Simulation summary

Task: estimate the HSE06-D3(BJ)//r²SCAN+rVV10 result for the reaction O-AlMe2* + MeNH2 → O-AlMe(NHMe)* + CH4 (co-reactant's ligand exchange; following O-H* + AlMe3 → O-AlMe2* + CH4; the grafted Al is bonded to one O and one OH of the surface) on (101) surface of α-cristobalite SiO2 with 4.9 Q³ silanols per nm² (simulation box cross-sectional area: 1.63 nm2).
Answer: theoretical E_gap (thin slab, incl. surface states, before reaction) 5.93 eV, top of the slab's occupied states referenced to vacuum before the step -7.30 eV and E_LUMO of the slab vs. vacuum (before the step) -1.37 eV